Relaxed structures from a DFT study of the reaction Al(CH3)3(g) + H* → Al(CH3)2* + CH4(g) (exchange with a surface group; the two bonds swap partners) at a surface Si atom on H-covered 3C-SiC(001)-2×1

They can include metastable forms and reference structures, such as a clean host or a free molecule. Learned potentials proposed many of the starting structures, and made any amorphous part.

A slab (AlC51H41Si64), relaxed in r2SCAN+rVV10 with the first 48 atoms held:
157
Lattice="12.311 0 0 0 12.311 0 0 0 25" pbc="T T F"
H 1.539 1.739 6
H 4.617 1.739 6
H 7.694 1.739 6
H 10.772 1.739 6
H 1.539 4.416 6
H 4.617 4.416 6
H 7.694 4.416 6
H 10.772 4.416 6
H 1.539 7.895 6
H 4.617 7.895 6
H 7.694 7.895 6
H 10.772 7.895 6
H 1.539 10.572 6
H 4.617 10.572 6
H 7.694 10.572 6
H 10.772 10.572 6
Si 1.539 1.21 7.393
Si 4.617 1.21 7.393
Si 7.694 1.21 7.393
Si 10.772 1.21 7.393
Si 1.539 4.946 7.393
Si 4.617 4.946 7.393
Si 7.694 4.946 7.393
Si 10.772 4.946 7.393
Si 1.539 7.365 7.393
Si 4.617 7.365 7.393
Si 7.694 7.365 7.393
Si 10.772 7.365 7.393
Si 1.539 11.101 7.393
Si 4.617 11.101 7.393
Si 7.694 11.101 7.393
Si 10.772 11.101 7.393
C 0 1.539 8.399
C 3.078 1.539 8.399
C 6.156 1.539 8.399
C 9.233 1.539 8.399
C 0 4.617 8.399
C 3.078 4.617 8.399
C 6.156 4.617 8.399
C 9.233 4.617 8.399
C 0 7.694 8.399
C 3.078 7.694 8.399
C 6.156 7.694 8.399
C 9.233 7.694 8.399
C 0 10.772 8.399
C 3.078 10.772 8.399
C 6.156 10.772 8.399
C 9.233 10.772 8.399
Si 3.09 0 9.527
Si 6.143 0 9.526
Si 9.246 0 9.526
Si 12.299 0 9.527
Si 3.089 3.078 9.457
Si 6.144 3.078 9.456
Si 9.245 3.078 9.457
Si 12.299 3.078 9.456
Si 3.09 6.156 9.526
Si 6.143 6.155 9.527
Si 9.246 6.155 9.527
Si 12.299 6.155 9.527
Si 3.089 9.233 9.457
Si 6.144 9.233 9.456
Si 9.245 9.233 9.457
Si 12.299 9.233 9.456
C 1.538 3.077 10.533
C 7.694 3.079 10.535
C 1.539 9.234 10.533
C 7.694 9.232 10.535
C 1.539 0 10.576
C 4.616 0 10.627
C 7.695 0 10.572
C 10.773 0 10.627
C 4.617 3.078 10.587
C 10.772 3.078 10.587
C 1.538 6.156 10.575
C 4.617 6.156 10.628
C 7.694 6.155 10.577
C 10.772 6.155 10.629
C 4.617 9.233 10.587
C 10.772 9.233 10.587
Si 1.539 1.552 11.624
Si 7.695 1.55 11.621
Si 1.538 4.603 11.622
Si 7.697 4.603 11.625
Si 1.538 7.708 11.622
Si 7.697 7.708 11.624
Si 1.539 10.759 11.624
Si 7.695 10.761 11.621
Si 4.616 1.551 11.717
Si 10.772 1.551 11.717
Si 4.615 4.604 11.717
Si 10.773 4.604 11.718
Si 4.615 7.707 11.717
Si 10.773 7.708 11.718
Si 4.617 10.76 11.717
Si 10.772 10.76 11.717
C 0.02 1.546 12.76
C 3.058 1.546 12.76
C 6.176 1.544 12.754
C 9.212 1.544 12.756
C 0.021 4.611 12.76
C 3.057 4.609 12.756
C 6.174 4.61 12.767
C 9.214 4.609 12.762
C 0.021 7.7 12.76
C 3.056 7.702 12.755
C 6.174 7.7 12.767
C 9.214 7.703 12.761
C 0.02 10.765 12.76
C 3.058 10.765 12.76
C 6.177 10.767 12.754
C 9.212 10.767 12.756
Si 0.348 0 13.791
Si 2.73 0 13.791
Si 6.504 0 13.787
Si 8.885 0 13.788
Si 0.348 3.078 13.807
Si 2.729 3.079 13.806
Si 6.503 3.071 13.807
Si 8.887 3.072 13.808
Si 0.351 6.156 13.791
Si 2.734 6.156 13.784
Si 6.524 6.155 13.777
Si 8.9 6.156 13.792
Si 0.349 9.233 13.807
Si 2.729 9.232 13.806
Si 6.503 9.24 13.807
Si 8.886 9.239 13.807
H 3.439 0.001 15.095
H 5.792 0.001 15.09
H 9.596 0 15.092
H 11.95 -0.001 15.095
H 3.445 3.084 15.107
H 5.759 3.063 15.089
H 9.617 3.063 15.098
H 11.945 3.079 15.108
H 3.466 6.157 15.073
H 5.803 6.153 15.107
H 9.606 6.158 15.096
H 11.954 6.156 15.097
H 3.445 9.226 15.107
H 5.761 9.248 15.09
H 9.615 9.246 15.099
H 11.944 9.232 15.107
H 8.329 4.494 16.64
H 8.228 7.883 16.633
H 6.894 3.57 17.1
Al 6.375 6.134 17.189
H 6.765 8.72 17.165
C 7.444 4.494 17.282
H 3.957 5.194 17.323
C 7.367 7.821 17.304
H 3.917 6.96 17.374
C 4.482 6.08 17.69
H 7.829 4.432 18.309
H 7.783 7.874 18.319
H 4.42 6.046 18.785

A slab (AlC51H41Si64), relaxed in r2SCAN+rVV10 with the first 48 atoms held:
157
Lattice="12.311 0 0 0 12.311 0 0 0 25" pbc="T T F"
H 1.539 1.739 6
H 4.617 1.739 6
H 7.694 1.739 6
H 10.772 1.739 6
H 1.539 4.416 6
H 4.617 4.416 6
H 7.694 4.416 6
H 10.772 4.416 6
H 1.539 7.895 6
H 4.617 7.895 6
H 7.694 7.895 6
H 10.772 7.895 6
H 1.539 10.572 6
H 4.617 10.572 6
H 7.694 10.572 6
H 10.772 10.572 6
Si 1.539 1.21 7.393
Si 4.617 1.21 7.393
Si 7.694 1.21 7.393
Si 10.772 1.21 7.393
Si 1.539 4.946 7.393
Si 4.617 4.946 7.393
Si 7.694 4.946 7.393
Si 10.772 4.946 7.393
Si 1.539 7.365 7.393
Si 4.617 7.365 7.393
Si 7.694 7.365 7.393
Si 10.772 7.365 7.393
Si 1.539 11.101 7.393
Si 4.617 11.101 7.393
Si 7.694 11.101 7.393
Si 10.772 11.101 7.393
C 0 1.539 8.399
C 3.078 1.539 8.399
C 6.156 1.539 8.399
C 9.233 1.539 8.399
C 0 4.617 8.399
C 3.078 4.617 8.399
C 6.156 4.617 8.399
C 9.233 4.617 8.399
C 0 7.694 8.399
C 3.078 7.694 8.399
C 6.156 7.694 8.399
C 9.233 7.694 8.399
C 0 10.772 8.399
C 3.078 10.772 8.399
C 6.156 10.772 8.399
C 9.233 10.772 8.399
Si 3.089 0 9.527
Si 6.143 0 9.526
Si 9.246 0 9.526
Si 12.299 0 9.527
Si 3.089 3.078 9.457
Si 6.143 3.078 9.456
Si 9.245 3.078 9.457
Si 12.299 3.077 9.456
Si 3.09 6.156 9.527
Si 6.143 6.156 9.527
Si 9.246 6.156 9.527
Si 12.299 6.156 9.527
Si 3.089 9.233 9.457
Si 6.144 9.233 9.456
Si 9.246 9.233 9.457
Si 12.3 9.233 9.456
C 1.538 3.077 10.533
C 7.693 3.079 10.535
C 1.539 9.234 10.534
C 7.694 9.233 10.534
C 1.539 0 10.576
C 4.616 0 10.627
C 7.695 0 10.573
C 10.773 0 10.627
C 4.617 3.078 10.587
C 10.772 3.078 10.586
C 1.539 6.156 10.575
C 4.617 6.156 10.628
C 7.694 6.156 10.577
C 10.772 6.156 10.629
C 4.617 9.233 10.587
C 10.772 9.233 10.587
Si 1.539 1.552 11.624
Si 7.695 1.551 11.622
Si 1.538 4.603 11.622
Si 7.695 4.603 11.624
Si 1.539 7.708 11.623
Si 7.698 7.708 11.624
Si 1.539 10.759 11.624
Si 7.695 10.761 11.621
Si 4.616 1.551 11.717
Si 10.772 1.551 11.718
Si 4.614 4.604 11.718
Si 10.773 4.603 11.717
Si 4.615 7.707 11.717
Si 10.774 7.707 11.718
Si 4.616 10.76 11.717
Si 10.772 10.76 11.718
C 0.02 1.545 12.76
C 3.058 1.546 12.76
C 6.177 1.544 12.754
C 9.212 1.545 12.758
C 0.02 4.61 12.759
C 3.055 4.609 12.755
C 6.172 4.612 12.768
C 9.212 4.608 12.759
C 0.021 7.701 12.76
C 3.057 7.702 12.757
C 6.175 7.702 12.765
C 9.214 7.702 12.764
C 0.02 10.765 12.76
C 3.058 10.765 12.759
C 6.176 10.767 12.755
C 9.212 10.766 12.756
Si 0.348 0 13.79
Si 2.73 0 13.79
Si 6.504 0 13.787
Si 8.885 -0.001 13.789
Si 0.348 3.078 13.806
Si 2.729 3.079 13.805
Si 6.502 3.071 13.808
Si 8.885 3.074 13.807
Si 0.35 6.155 13.791
Si 2.734 6.154 13.785
Si 6.523 6.158 13.777
Si 8.899 6.153 13.791
Si 0.349 9.233 13.807
Si 2.729 9.233 13.806
Si 6.503 9.241 13.807
Si 8.887 9.239 13.81
H 5.791 0 15.09
H 9.595 0 15.093
H 11.949 0 15.095
H 3.445 3.085 15.107
H 5.764 3.059 15.092
H 9.607 3.074 15.103
H 11.942 3.078 15.106
H 3.464 6.147 15.075
H 9.606 6.137 15.094
H 5.802 6.173 15.105
H 11.944 6.156 15.091
H 3.446 9.232 15.106
H 5.761 9.245 15.091
H 11.944 9.231 15.107
H 9.616 9.25 15.1
H 3.439 12.31 15.095
H 7.827 4.244 16.648
H 8.627 7.567 16.795
H 7.308 8.745 16.885
H 4.109 7.593 17.072
Al 6.362 6.324 17.206
H 6.292 3.721 17.347
C 7.666 7.786 17.267
C 7.058 4.499 17.383
H 3.813 5.903 17.495
C 4.498 6.741 17.638
H 7.886 7.946 18.332
H 7.548 4.418 18.362
H 4.437 7.023 18.697

A slab (AlC50H37Si64), relaxed in r2SCAN+rVV10 with the first 48 atoms held:
152
Lattice="12.311 0 0 0 12.311 0 0 0 25" pbc="T T F"
H 1.539 1.739 6
H 4.617 1.739 6
H 7.694 1.739 6
H 10.772 1.739 6
H 1.539 4.416 6
H 4.617 4.416 6
H 7.694 4.416 6
H 10.772 4.416 6
H 1.539 7.895 6
H 4.617 7.895 6
H 7.694 7.895 6
H 10.772 7.895 6
H 1.539 10.572 6
H 4.617 10.572 6
H 7.694 10.572 6
H 10.772 10.572 6
Si 1.539 1.21 7.393
Si 4.617 1.21 7.393
Si 7.694 1.21 7.393
Si 10.772 1.21 7.393
Si 1.539 4.946 7.393
Si 4.617 4.946 7.393
Si 7.694 4.946 7.393
Si 10.772 4.946 7.393
Si 1.539 7.365 7.393
Si 4.617 7.365 7.393
Si 7.694 7.365 7.393
Si 10.772 7.365 7.393
Si 1.539 11.101 7.393
Si 4.617 11.101 7.393
Si 7.694 11.101 7.393
Si 10.772 11.101 7.393
C 0 1.539 8.399
C 3.078 1.539 8.399
C 6.156 1.539 8.399
C 9.233 1.539 8.399
C 0 4.617 8.399
C 3.078 4.617 8.399
C 6.156 4.617 8.399
C 9.233 4.617 8.399
C 0 7.694 8.399
C 3.078 7.694 8.399
C 6.156 7.694 8.399
C 9.233 7.694 8.399
C 0 10.772 8.399
C 3.078 10.772 8.399
C 6.156 10.772 8.399
C 9.233 10.772 8.399
Si 3.09 0 9.524
Si 6.145 0 9.524
Si 9.246 0 9.524
Si 12.298 0 9.525
Si 3.091 3.078 9.456
Si 6.146 3.078 9.457
Si 9.244 3.079 9.457
Si 12.298 3.079 9.458
Si 3.091 6.155 9.527
Si 6.144 6.155 9.527
Si 9.243 6.156 9.528
Si 12.297 6.156 9.528
Si 3.091 9.233 9.456
Si 6.146 9.233 9.457
Si 9.243 9.232 9.457
Si 12.298 9.232 9.458
C 1.54 3.08 10.537
C 7.696 3.08 10.533
C 1.54 9.232 10.537
C 7.695 9.23 10.533
C 1.538 0 10.573
C 4.615 0 10.622
C 7.697 0 10.569
C 10.772 0 10.627
C 4.616 3.079 10.586
C 10.772 3.08 10.589
C 1.539 6.156 10.578
C 4.616 6.155 10.629
C 7.693 6.155 10.576
C 10.771 6.156 10.631
C 4.616 9.232 10.585
C 10.772 9.231 10.589
Si 1.538 1.55 11.621
Si 7.696 1.551 11.616
Si 1.536 4.605 11.626
Si 7.687 4.608 11.63
Si 1.536 7.707 11.624
Si 7.687 7.702 11.631
Si 1.538 10.761 11.622
Si 7.696 10.76 11.615
Si 4.619 1.55 11.711
Si 10.77 1.551 11.717
Si 4.627 4.604 11.719
Si 10.764 4.607 11.723
Si 4.626 7.707 11.718
Si 10.764 7.705 11.723
Si 4.619 10.761 11.71
Si 10.769 10.76 11.717
C 6.178 1.539 12.745
C 6.179 10.772 12.742
C 0.019 1.545 12.758
C 3.058 1.543 12.753
C 9.213 1.544 12.757
C 0.019 4.612 12.767
C 3.065 4.612 12.77
C 6.177 4.608 12.759
C 9.206 4.613 12.766
C 0.018 7.7 12.766
C 3.063 7.702 12.766
C 6.176 7.7 12.76
C 9.205 7.699 12.767
C 0.019 10.767 12.758
C 3.059 10.768 12.755
C 9.212 10.765 12.758
Si 0.348 0 13.788
Si 2.731 0 13.787
Si 6.503 -0.001 13.779
Si 8.883 0 13.787
Si 0.346 3.074 13.806
Si 2.726 3.068 13.801
Si 6.501 3.069 13.79
Si 8.879 3.076 13.804
Si 0.334 6.156 13.797
Si 2.721 6.159 13.767
Si 8.855 6.155 13.798
Si 0.345 9.237 13.805
Si 2.726 9.242 13.801
Si 6.496 9.242 13.788
Si 8.876 9.235 13.806
Si 6.438 6.152 13.873
H 3.44 0.001 15.092
H 9.592 0 15.092
H 11.951 0 15.094
H 5.782 3.034 15.082
H 3.435 3.051 15.1
H 9.597 3.072 15.105
H 11.947 3.073 15.11
H 3.419 6.173 15.129
H 9.59 6.155 15.091
H 11.958 6.157 15.113
H 3.436 9.248 15.103
H 9.594 9.239 15.107
H 11.945 9.237 15.109
H 5.759 9.287 15.069
H 5.786 12.309 15.081
Al 5.234 6.164 16.069
H 4.544 3.678 16.695
H 4.521 8.579 16.825
C 4.975 4.558 17.166
C 5.203 7.797 17.16
H 6.197 8.252 17.21
H 5.948 4.258 17.573
H 4.348 4.826 18.022
H 4.917 7.522 18.18
